Computed values

Nb3 Ti5 (P4/mmm) was studied in PBEsol+DMFT, where its maximum dynamically screened moment of a d shell in the paramagnetic state equals 0.260 μ_B, its largest instantaneous d-shell magnetic moment equals 1.778 μ_B and its effective mass enhancement equals 1.207.
Within PBEsol+DMFT, MgTiAuPt (F-43m) is found to have a maximum dynamically screened moment of a d shell in the paramagnetic state of 0.250 μ_B, a largest instantaneous d-shell magnetic moment of 1.644 μ_B and an effective mass enhancement of 1.187.
Ca1 Cd1 Ni2 (R-3m) was studied in PBEsol+DMFT, where its maximum dynamically screened moment of a d shell in the paramagnetic state equals 0.086 μ_B, its largest instantaneous d-shell magnetic moment equals 0.903 μ_B and its effective mass enhancement equals 1.371.
Ge1 Li1 Rh1 Zr1 (F-43m) was studied in PBEsol+DMFT, where its maximum dynamically screened moment of a d shell in the paramagnetic state equals 0.000 μ_B and its largest instantaneous d-shell magnetic moment equals 1.206 μ_B.
As3 Cu1 Ti2 (P-4m2) (on the lattice of CuHf2As3) was studied in PBEsol+DMFT, where its maximum dynamically screened moment of a d shell in the paramagnetic state equals 0.171 μ_B, its largest instantaneous d-shell magnetic moment equals 1.603 μ_B and its effective mass enhancement equals 1.165.
N4 Nb2 Ti1 Zr1 (Pmm2) was studied in PBEsol+DMFT, where its maximum dynamically screened moment of a d shell in the paramagnetic state equals 0.094 μ_B, its largest instantaneous d-shell magnetic moment equals 1.579 μ_B and its effective mass enhancement equals 1.110.
Within PBEsol+DMFT, Ba1 Rh2 Sb2 (I4/mmm) is found to have a maximum dynamically screened moment of a d shell in the paramagnetic state of 0.117 μ_B, a largest instantaneous d-shell magnetic moment of 1.176 μ_B and an effective mass enhancement of 1.103.
Within PBEsol+DMFT, C1 La1 Mo2 Si2 (P4/mmm) is found to have a maximum dynamically screened moment of a d shell in the paramagnetic state of 0.126 μ_B, a largest instantaneous d-shell magnetic moment of 1.724 μ_B and an effective mass enhancement of 1.102.
Within PBEsol+DMFT, Cs2PdS2 (Immm) is found to have a maximum dynamically screened moment of a d shell in the paramagnetic state of 0.021 μ_B and a largest instantaneous d-shell magnetic moment of 0.789 μ_B.
Within PBEsol+DMFT, In1 Nb1 Ti2 (Fm-3m) is found to have a maximum dynamically screened moment of a d shell in the paramagnetic state of 0.135 μ_B, a largest instantaneous d-shell magnetic moment of 1.697 μ_B and an effective mass enhancement of 1.176.
Within PBEsol+DMFT, L12 NbAl₃ is found to have a maximum dynamically screened moment of a d shell in the paramagnetic state of 0.121 μ_B, a largest instantaneous d-shell magnetic moment of 1.705 μ_B and an effective mass enhancement of 1.070.
Ge1 Nb1 S6 Zr1 (P3m1) was studied in PBEsol+DMFT, where its maximum dynamically screened moment of a d shell in the paramagnetic state equals 0.197 μ_B, its largest instantaneous d-shell magnetic moment equals 1.681 μ_B and its effective mass enhancement equals 1.142.
NiAuIn (Imma) was studied in PBEsol+DMFT, where its maximum dynamically screened moment of a d shell in the paramagnetic state equals 0.078 μ_B, its largest instantaneous d-shell magnetic moment equals 0.980 μ_B and its effective mass enhancement equals 1.306.
TiV2TaC4 (R3m) was studied in PBEsol+DMFT, where its maximum dynamically screened moment of a d shell in the paramagnetic state equals 0.157 μ_B, its largest instantaneous d-shell magnetic moment equals 1.745 μ_B and its effective mass enhancement equals 1.157.
Ca2 Ge2 Ni1 Ru1 (P-4m2) was studied in PBEsol+DMFT, where its maximum dynamically screened moment of a d shell in the paramagnetic state equals 0.082 μ_B, its largest instantaneous d-shell magnetic moment equals 1.436 μ_B and its effective mass enhancement equals 1.102.
RuPt (Pm-3m) was studied in PBEsol+DMFT, where its maximum dynamically screened moment of a d shell in the paramagnetic state equals 0.403 μ_B, its largest instantaneous d-shell magnetic moment equals 1.670 μ_B and its effective mass enhancement equals 1.316.
Within PBEsol+DMFT, Rh2 Sn2 Sr1 (I4/mmm) is found to have a maximum dynamically screened moment of a d shell in the paramagnetic state of 0.051 μ_B, a largest instantaneous d-shell magnetic moment of 1.139 μ_B and an effective mass enhancement of 1.067.
Co1 Ge2 Ir1 La2 (P-4m2) was studied in PBEsol+DMFT, where its maximum dynamically screened moment of a d shell in the paramagnetic state equals 0.626 μ_B, its largest instantaneous d-shell magnetic moment equals 1.503 μ_B and its effective mass enhancement equals 1.813.
Within PBEsol+DMFT, Ir1 Mn1 V1 (P6₃/mmc) is found to have a maximum dynamically screened moment of a d shell in the paramagnetic state of 0.574 μ_B, a largest instantaneous d-shell magnetic moment of 2.088 μ_B and an effective mass enhancement of 1.445.
Within PBEsol+DMFT, MnAl4 (Im-3m) (on the lattice of MnGa4) is found to have a maximum dynamically screened moment of a d shell in the paramagnetic state of 0.537 μ_B, a largest instantaneous d-shell magnetic moment of 1.929 μ_B and an effective mass enhancement of 1.416.
Mo1 Nb1 (Cmmm) was studied in PBEsol+DMFT, where its maximum dynamically screened moment of a d shell in the paramagnetic state equals 0.058 μ_B, its largest instantaneous d-shell magnetic moment equals 1.760 μ_B and its effective mass enhancement equals 1.094.
B2 Mn2 Rh1 (Cmmm) (+3% shear strain between [010] and [001]) was studied in PBEsol+DMFT, where its maximum dynamically screened moment of a d shell in the paramagnetic state equals 2.371 μ_B and its largest instantaneous d-shell magnetic moment equals 2.886 μ_B.
Within PBEsol+DMFT, Hf2 N3 V2 (I4/mmm) is found to have a maximum dynamically screened moment of a d shell in the paramagnetic state of 0.473 μ_B, a largest instantaneous d-shell magnetic moment of 1.910 μ_B and an effective mass enhancement of 1.504.
La1 Pd3 Si1 (P4mm) was studied in PBEsol+DMFT, where its maximum dynamically screened moment of a d shell in the paramagnetic state equals 0.020 μ_B, its largest instantaneous d-shell magnetic moment equals 0.720 μ_B and its effective mass enhancement equals 1.014.